Formula	Space group	Functional	Formation energy [eV per atom]
Pb3SnSe4	Cmmm, #65	GGA-PBEsol	-0.51
ZrTaTi2Ge2	P4mm	r2SCAN meta-GGA	-0.64